At the r²SCAN molecular dynamics level, one impact of a neutral 75 eV Ar atom on Si(100)-(2×1), with one Br on each dimer atom (incident along the normal, aimed at a point 0.1 Å from the highest Si atom, on a line that passes 0.77 Å from Br 2.1 Å above the top and 0.10 Å from Si at the top, slab at 0 K) (remark: the total energy wasn't well conserved; one trajectory, not a mean) shows a maximum Si recoil energy in the slab of 3.75 eV and a maximum Br recoil energy in the slab of 32.91 eV.

According to HSE06 ΔSCF on r²SCAN geometries, Be substituting for Ga complexed with Hf substituting for Ga (Be_Ga–Hf_Ga) in β-gallia (charge 0, on the Ga site with 6 O at 1.94 to 2.08 Å and the Ga site with 4 O at 1.84 to 1.87 Å, atom: Hf with 6 O at 1.97 to 2.25 Å, part of the defect) (remark: such values missed their lab check, which had only other elements; the frozen core may make Hf's shifts 10 to 20% too large) has a Hf 4f core-level shift with respect to Hf_Ga in the +1 charge state of -0.47 eV.

At the G0W0@ωB97X-D3(BJ)//ωB97X-D3(BJ) level, gaseous SiOF2 (name: difluorooxosilicon) (remark: not checked against measurements) shows an electron binding energy of occupied level 8, numbered downward from the highest with degenerate levels taken together of 20.9 eV, an electron binding energy of occupied level 9, numbered downward from the highest with degenerate levels taken together of 29.7 eV and an electron binding energy of occupied level 10, numbered downward from the highest with degenerate levels taken together of 39.3 eV.

At the DFT (r2SCAN) level, Si substituting for In (Si_In) in CuAu-I ordered As2GaIn (alternate (001) planes of In and Ga, unlike the mostly random real alloy, charge +1, D2d-symmetric) shows an average distance between the defect Si and its 4 neighbouring As atoms in a supercell of 64 lattice sites sampled at a single k-point of 2.419 angstrom and a total spin magnetic moment of 0 μB.

At the ωB97M-V/SMD//B3LYP-D4 level, the Ga-P bond oxidation intermediate of Ga(OH)2(H2O)-PH2 (cluster model of GaP) with Cl2 in aqueous solution (3 further explicit waters, etchant at 1 mol/L, multistep oxidation; at this point: with the bond whole and no new group other than water on the metal after the oxidant has split) shows a WBI(Ga–P_leaving) of 0.38, an intrinsic atomic orbital (IAO) charge on the Ga center of 1.20 e and a partial charge on the leaving phosphorus from intrinsic atomic orbital analysis of 0.45 e.

At the PBEsol on HSE06 geometries level, Au substituting for Si (Au_Si) in zinc-blende silicon carbide (3C polytype, charge +2, spin 1/2, about C3v symmetry, nucleus: Au with 4 C at 2.09 to 2.10 Å, part of the defect, 2.1 Å from the atom with the most spin) shows a local spin population from Voronoi analysis of 0.170 electrons.

According to HSE06 on r²SCAN geometries, an O atom (bonded to 3 In and 1 Zn; 2.52 Å from the defect) at an O vacancy (charge +2; the missing O was bonded to 3 In; nearest metals In at 2.1 Å, In at 2.3 Å, In at 2.4 Å, In at 3.0 Å and In at 3.2 Å) in amorphous In-Ga-Zn-O (In:Ga:Zn = 5:1:6) (remark: such values missed their lab check; a learned potential made the glass) has a ¹⁷O quadrupolar coupling constant C_Q of -2.96 MHz.

At the r²SCAN with HSE06 band edges level, Ru substituting for Si (Ru_Si) in zircon (ZrSiO4) (atoms exchanged with reservoirs of the pure elements) (remark: not checked against measurements) shows a formation energy (EF = Eg/2) of 8.82 eV and a q minimizing the formation energy E_f(q) at EF = Eg/2 above the VBM of 0.00 e.

According to r²SCAN+rVV10, the etch step *GaF + HF(g) → *GaF-F + H (on 1 As) (HF splitting its H-F bond; once the site has reacted with 1 HF) on bare GaAs(110) (1.35 nm² cell) (remark: the saddle covers only a later part of the step; charges from the smooth valence density) has a partial charge (Bader) on the reacting gallium at the transition state of 0.96 e, a partial charge (Bader) on the reacting arsenic at the transition state of -0.64 e, a partial charge (Bader) on the reacting fluorine at the transition state of -0.73 e and a partial charge (Bader) on the reacting hydrogen at the transition state of 0.34 e.

According to hybrid DFT (HSE06), Fe substituting for Ga complexed with Sc substituting for Ga (Fe_Ga–Sc_Ga) in gallium(III) nitride (charge 0, spin 5/2, about C1 symmetry, nucleus: N with 3 Ga at 1.94 to 1.95 Å and 1 Fe at 1.97 Å, 1.97 Å from the atom with the most spin, mean of 2 alike) has a Np↑ − Np↓ in the atom's PAW sphere of 0.096 electrons.

At the rev-vdW-DF2 level, solid Re(Et)O3 (P21/c molecular crystal with 4 formula units in the primitive unit cell) (remark: this method missed its lab check on differences between like compounds; probably too high, as the crystal has no thermal expansion or disorder) shows a molar entropy of sublimation at T = 298 K and p = 1 bar of 184 J/(mol K).

According to r²SCAN on r²SCAN+rVV10 geometries, intact adsorbed PhSH on hydroxylated monoclinic ZrO2(-111), with 4.5 bridging OH per nm² (coverage 0.75 per nm²) (remark: at best metastable, as a reacted form is lower) has a vacuum level (VL) shift due to the adsorbate, referenced to the adsorbate-free surface of -0.28 eV.

According to HSE06 ΔSCF on r²SCAN+rVV10 geometries, a C atom (bonded to 2 H and 2 C; one of 2 alike) of intact adsorbed BuSH on surface-fluorinated (-111)-oriented monoclinic HfO2 (fluorine areal density 18.3 nm⁻²) (surface coverage 0.76 nm⁻²) (remark: not checked against measurements; the surface is metastable, as it has a lower form; a bond of the surface opens) has a core-level C 1s binding-energy shift (relative to C bonded to 2 H and 2 C in gaseous BuSH, the lower in binding energy of 2 such) of -0.01 eV.

At the DFT (r2SCAN) level, an O atom (bonded to 1 In and 3 Zn; 3.89 Å from the defect) at interstitial H (charge -1; as a hydroxyl; nearest metals Zn at 2.0 Å, Zn at 2.3 Å, Zn at 2.5 Å, Zn at 2.5 Å and Zn at 2.8 Å) in a-InZnO (In:Zn = 1:5) (remark: such values missed their lab check; a learned potential made the glass; it may ionize in a larger cell; metals trap two of the electrons, and in HSE06 such forms are almost never as stable as charge +1) shows a ¹⁷O quadrupolar coupling constant C_Q of -2.36 MHz and a ηQ of 0.55.

At the PW6B95-D3(BJ)//ωB97X-D3(BJ) level, the product complex of the gas-phase ligand exchange GeH4 + Al(N(CH3)2)3 → GeH3N(CH3)2 + AlH(N(CH3)2)2 (singlet state) (remark: not checked against measurements) shows a 298 K enthalpy referenced to the isolated reactants of -24.7 kJ/mol.

At the rev-vdW-DF2 level, the reaction SiH2I2* → SiHI2* + H* on Ni-terminated δ-Ni2Si(100) (axes b < a < c) precovered with 2.9 CH2CHCH2 per nm² (1.05 nm² cell) (remark: this method missed its lab check on clean surfaces' barriers; the layer rearranges into a higher form than its reference, and a lower one may exist) shows a reverse activation energy relative to the separately adsorbed products of 0.55 eV, a transition-state energy relative to the gas-phase reactant of -1.34 eV and an ETS(covered) − ETS(clean), both relative to the gas phase of 1.12 eV.

According to DFT (PBEsol), Ca/Zr co-substituted AlN in the layered hexagonal phase, kept flat, with cation-site fractions of 8.33% and 8.33%, respectively (in-plane cell vectors of the wurtzite phase's (0001) plane scaled by -2% biaxial strain, one special quasi-random Al40Ca4Zr4N48 cell) (remark: not checked against measurements) has a total energy relative to the wurtzite-structure film of 465.0 meV per formula unit.

According to r²SCAN ΔSCF, an O atom (bonded to 1 Pt at 2.05 Å and 2 Zr at 2.07 to 2.14 Å; 2.1 Å into the amorphous ZrO2 from the electrode's outer plane) in a stack of amorphous ZrO2 layer contacted on both sides by Pt(111) (remark: atoms' shifts narrowly missed their lab check; one small model of the interface; the shift's zero is unsure by a few tenths of an eV) has an O 1s binding energy shift relative to the average in amorphous ZrO2 at 3 to 5.5 Å from the metal of 0.04 eV.

According to RPBE//rev-vdW-DF2, the reaction Si2H6* → 2 SiH3* on Rh(111) precovered with 2.5 Me-amd per nm² (1.57 nm² cell, Me-amd: N,N'-dimethylacetamidinate) (remark: it may split as it lands; the path may rise further; only an estimate, as no saddle converged; further bonds break past the saddle; the reactant is unbound in this method, so this means little) has a forward barrier Ea,fwd, referenced to the adsorbed reactant of 0.29 eV.

According to rev-vdW-DF2, CHCCHCHCO(a) → CHCHCCH(a) + CO(a) on the iridium (100) surface (remark: not checked against measurements) has a ΔEr (each adsorbed species calculated separately) of -0.88 eV.

According to optB86b-vdW on r²SCAN geometries, Au diffusing by the vacancy mechanism in niobium(IV) carbide [No. 225] (on the Nb sublattice, in a pair with one Nb vacancy) (remark: not checked against measurements; an upper bound; activation energies built on it missed their lab check) has an activation energy for migration in three dimensions of 3.49 eV.

At the DFT (r2SCAN) level, an O atom (bonded to 4 In; 3.62 Å from the defect) at interstitial H (charge +1; as a hydroxyl; nearest metals In at 2.4 Å, In at 2.6 Å, In at 2.7 Å, In at 2.9 Å and In at 3.0 Å) in In2O3 in the amorphous state (remark: such values missed their lab check; a learned potential made the glass) shows a ¹⁷O quadrupolar coupling constant C_Q of 2.66 MHz and a ηQ of 0.13.

At the LAK on r²SCAN geometries level, a Zn atom (with a share of the trapped electrons; neighbours O at 1.98, 1.98 and 2.12 Å; nearest metal Zn at 2.50 Å; 2.16 Å from the defect) at an O vacancy holding one H (charge -1; as H on metal; the missing O was bonded to 1 In and 3 Zn; nearest metals Zn at 2.2 Å, Zn at 2.2 Å, Zn at 2.2 Å, In at 2.3 Å and Zn at 2.7 Å) in amorphous In-Zn oxide (In:Zn = 1:1) (remark: such values missed their lab check; a learned potential made the glass; it may ionize in a larger cell; metals trap two of the electrons, and in HSE06 such forms are almost never as stable as charge +1) shows a QCC C_Q for Zn-67 of 20.6 MHz and a ηQ of 0.31.

At the RPBE//rev-vdW-DF2 level, the reaction Ti(N(CH3)2)2Cl2* + H* → Ti(N(CH3)2)Cl2* + HN(CH3)2* on Si/Ti-terminated Ti5Si3(0001) (remark: the program warned about an electronic state; the barrier may be far too high, as the path may not begin at the reactant's lowest pose) shows an activation energy relative to the separately adsorbed reactants of 2.03 eV.